Compound, Functional, Result
antimony replacing silicon at site 4 (surrounded by 1 Co and 4 Si) in atomic plane 2 of sample 2 of an amorphous Co0.50Si0.50 contact on silicon, "r²SCAN (VASP, relaxed)", segregation energy from the bulk -0.86 eV; shift of the electron barrier -0.290 eV; volume added by the dopant 9.53 Å³
"C in a void on the film side of the a-Ti0.50Ge0.50/Ge interface (sample 2, site 1, coordinated by 3 Ti and 1 Ge)", DFT (r2SCAN), "volume added by the dopant 1.11 Å³; energy left once the dopant is taken out 0.00033 eV; volume change left once the dopant is taken out, in size 0.14 Å³"
Σ3(111) CSL boundary in W hosting chlorine in interstitial void no. 1, "r²SCAN (CP2K, on a learned potential's structure, mesh ang: 28, transmission mesh ang: 130)", specific resistance 1.672 fΩ m²
"substitutional B on Si site 1 (1 Ti, 1 Ge and 3 Si neighbors) in plane 1 of the amorphous Ti0.50(Si,Ge)0.50/Si0.5Ge0.5 interface (sample 18)", a tunnelling model on HSE06 + SOC, log10 of the contact resistivity in Ω cm² -9.00
"Sb for Si in plane 5 (site 1, with 4 Si as neighbours) at a contact of amorphous Ti0.50Si0.50 on Si, sample 14", DFT (r2SCAN), "volume added by the dopant 9.07 Å³; energy left once the dopant is taken out -0.00015 eV; volume change left once the dopant is taken out, in size 0.16 Å³"
"substitutional As on Ge site 5 (5 Ti, 1 Ge and 1 Si neighbors) in the amorphous Ti0.33(Si,Ge)0.67 contact film on Si0.5Ge0.5 (sample 2)", "r²SCAN (VASP, unrelaxed, cells: 4, k points: 2)", segregation energy from the bulk -1.06 eV; shift of the electron barrier -0.049 eV
chemisorbed O on 1 ML Pd/Ru(0001) after dosing 1 L of O2 at 450 K, the mean of r²SCAN and BEEF-vdW, adsorption energy of the last O atoms -0.77 eV; mean O adsorption energy -0.76 eV
"P for Si in the film (site 6, with 9 Ti as neighbours) at a contact of amorphous Ti0.62(Si,Ge)0.38 on Si0.5Ge0.5, sample 1", DFT (r2SCAN), "volume added by the dopant -0.651 Å³; energy left once the dopant is taken out 0.00 eV; volume change left once the dopant is taken out, in size 0.037 Å³"
O* on +1%-strained Ru_ML/Rh/Ru(0001), the mean of r²SCAN and BEEF-vdW, O adsorption energy at 1/4 ML -2.93 eV; O adsorption energy from 1/4 to 1/2 ML -2.49 eV; O adsorption energy from 1/2 to 1 ML -1.84 eV; change in work function at 1/4 ML 0.23 eV; upright O vibration at 1/4 ML 465 cm⁻¹; energy of swapping the top two layers under oxygen 0.050 eV/atom
"one hydrogen atom moving along the Si⁰–Si⁺¹–O pathway (entry 16, with a 2.34 Å Si–Si bond and a 139° Si–O–Si angle) at the model A interface between (001) silicon and SiO2 in a system of charge +1", "r²SCAN (VASP, relaxed, mesh: 1, repeats: 2x1x1)", migration barrier 1.41 eV
boron replacing silicon at site 3 (surrounded by 4 Ti and 2 Si) in atomic plane 1 of sample 7 of an amorphous Ti0.50Si0.50 contact on silicon, a tunnelling model on HSE06 + SOC, log10 of the contact resistivity in Ω cm² -8.71
"(10-11) grain boundary in Ru with O at interstitial site 1, in a 2-fold supercell", "r²SCAN (our DFT code, on a learned potential's structure, coarse mesh)", segregation energy per defect -0.75 eV
chemisorbed O on 1 ML Mo/W(110) after dosing 3 L of O2 at 300 K, kinetic Monte Carlo on BEEF-vdW (VASP), oxygen coverage 0.53 ML
"P for Ge in the film (site 3, with 5 Ti and 2 Ge as neighbours) at a contact of amorphous Ti0.50Ge0.50 on Ge, sample 1", "r²SCAN (VASP, unrelaxed, k points: 4)", segregation energy from the bulk -1.01 eV; shift of the electron barrier -0.027 eV
"Ge hop at Si(110)/SiO2 (interface model A, path Si¹⁺-O-C with C replacing Si²⁺, across #10, Si-O-Si = 139°, strain ε = +4.2%)", hybrid DFT (HSE06), energy change in the hop -1.21 eV; migration barrier 1.81 eV
C-decorated Σ11(332) boundary in Rh (interstitial position 1), "r²SCAN (our DFT code, on a learned potential's structure, mesh ang: 32)", segregation energy per defect -0.14 eV
oxygen on a monolayer of Co on Cu(111) at +3% strain, RPA (VASP), O adsorption energy at 1/4 ML -2.46 eV
Si jump along O–Si(IV)–O around site 110 (144° and 135° Si–O–Si angles) in structural model B of a-SiO2, hybrid DFT (HSE06), formation energy relative to the atom in crystalline Si 4.95 eV; energy change in the hop -1.20 eV; migration barrier 0.1 eV
a Σ9(114) grain boundary in Cu with C in hole 1 and O in hole 2 and O in hole 3 and C for its roomy atom, "r²SCAN (CP2K, on a learned potential's structure)", specific resistance 2.145 fΩ m²
"As hopping along Si⁰-Si²⁺-O at a rough Si(001)/SiO2 interface (entry 27: Si-Si 2.45 Å, Si-O-Si 142°)", hybrid DFT (HSE06), formation energy relative to the atom in crystalline Si 0.8 eV; energy change in the hop 0.880 eV; migration barrier 2.16 eV
"a Σ7(123) grain boundary in Ir, second form, with Si in hole 3", "LDA (CP2K, on a learned potential's structure, f shell: True)", specific resistance 0.748 fΩ m²
"Pt moving along the Si⁴⁺-O-Si⁴⁺ bonds at bridge 16 in non-crystalline SiO2 (model F, bridging angle 126°)", hybrid DFT (HSE06), formation energy relative to the atom in crystalline Si 3.95 eV; energy change in the hop -0.750 eV; migration barrier 0.24 eV
"Li jump via O-Si⁴⁺-O (Si(001)/SiO2 interface, model A, around site 30, ∠Si-O-Si 161°/154°, charge +1)", "HSE06 (VASP, on relaxed structures, arrangements: 3, test path: True)", migration barrier 0.93 eV
a Σ13(510) grain boundary in Cu with S for its roomy atom, "LDA (CP2K, on a learned potential's structure)", specific resistance 0.529 fΩ m²
(10-12) grain boundary in ruthenium where S occupies void 1 and O occupies void 3, "r²SCAN (CP2K, on a learned potential's structure, mesh ang: 28, transmission mesh ang: 130)", specific resistance 0.939 fΩ m²
oxygen adsorbed on Ni(111) after dosing 3 L O2 at 300 K, kinetic Monte Carlo on BEEF-vdW (VASP), oxygen coverage 0.17 ML
oxygen on a monolayer of Zr on Hf on Zr(0001) at -1.3% strain, "HSE06 (VASP, free layers: 3, k points: 12, layers: 6)", O adsorption energy at 1/4 ML -6.14 eV; change in work function at 1/4 ML -0.40 eV
"Al_Ge at the a-Ti0.62(Si,Ge)0.38/Si0.5Ge0.5 contact (plane 4, site 4, 2 Ge + 2 Si neighbours, sample 2)", HSE06 + SOC, segregation energy from the bulk -0.46 eV; shift of the electron barrier 0.580 eV
"a Σ5(310) grain boundary in Cu with its roomy atom taken out, in a 2-fold cell", DFT (r2SCAN), excess volume 0.593 Å; specific resistance 0.253 fΩ m²
Σ9(221) copper grain boundary containing an interstitial carbon impurity at position 3, "PET-MAD (a learned potential, grain ang: 18, relaxed ang: 12)", segregation energy per defect -0.3 eV; excess volume 0.390 Å
(10-13) GB in Ru interstitially doped with C at positions 1 and 3, "r²SCAN (CP2K, on a learned potential's structure, mesh ang: 28, transmission mesh ang: 130)", specific resistance 0.621 fΩ m²
"As for Si in plane 4 (site 1, with 4 Si as neighbours) at a contact of amorphous Hf0.50Si0.50 on Si, sample 2", HSE06 + SOC, segregation energy from the bulk -0.56 eV; shift of the electron barrier -0.310 eV